Task: estimate the r2SCAN+rVV10 result for Sn₅InBeMg₂Cu₁₁Te₂₀ (P1, No. 1).
Answer: rigidity modulus 22 GPa and Young's modulus (Y) 59 GPa

Q: What does HSE06 give for Li₃SbO₆H₆Cl₂ (P6₃mc, No. 186)?
A: The computed E_g is 4.9 eV.

Q: What does r²SCAN give for a Zn₂PtTa₄(10-12) slab (P6/mmm, No. 191)?
A: The work function is 4.2 eV.

Task: estimate the r²SCAN result for Mn₆TaSi₆ (P6/mmm, No. 191).
Answer: ΔE_f -0.3 eV/atom

Task: estimate the r2SCAN+rVV10 result for a Zr₄Tl₂Te₅(0001) slab (P6₃/mmc, No. 194).
Answer: work function 2.9 eV

Q: What does r²SCAN give for Be₂MgP₂ (P-3m1, No. 164)?
A: The volume is 14 A^3/atom.

Task: estimate the the study of adsorption in HSE06+D4 (starting from r2SCAN+rVV10's structures) result for the (102) surface of AgZn2InTe4 (I-42m).
Answer: E_ads(O) from HSE06+D4 1.98 eV, E_ads(S) from HSE06+D4 0.54 eV and ΔE_O* − ΔE_S* at the HSE06-D4 level 1.43 eV

Task: estimate the r²SCAN result for Hf₆N₇ (P-3m1, No. 164).
Answer: crystal density 12.89 g cm⁻³, energy relative to the most stable decomposition products 224 meV atom⁻¹, cohesive energy 7.19 eV/atom and electronic density of states at the Fermi level N(E_F) 0.19 per eV per atom

Q: What does r²SCAN give for CrBa₃N₃ (P6₃/m, No. 176)?
A: The crystal density is 5.11 g cm⁻³, the energy relative to the most stable decomposition products is -44 meV atom⁻¹ and the cohesive energy is 4.36 eV/atom.

Task: estimate the PBEsol result for a WC-type NbN(20-21) slab.
Answer: surface energy σ 3.0 J/m2

Task: estimate the HSE06 result for ReKN₂ (Cmce, No. 64).
Answer: computed E_g 0.0 eV

Task: estimate the r2SCAN+rVV10 result for SrRaSi₂N₄ (P2₁/c, No. 14).
Answer: magnetization M 0.0 μB per atom

Q: What does r²SCAN give for the (010) surface of ThHfO4 (C2/c)?
A: The surface energy σ is 1.1 J/m2.

Task: estimate the PBEsol result for a Ti₂Sc₃Ge₃(10-10) slab (P6₃/mcm, No. 193).
Answer: surface energy σ 1.8 J/m2

Q: What does HSE06 give for OsAsP (Pmn21)?
A: The computed direct band gap is 1.74 eV and the computed SOC-corrected band gap is 1.28 eV.

Q: What does r2SCAN+rVV10 give for Ba₄Ge₂Te₃ (F-43m, No. 216)?
A: The volume is 41 A^3/atom.